DFT results

Calculations on Cl1 Cs5 I4 [R-3m, No. 166] with PBE yield a calculated lowest direct bandgap of 3.88 eV.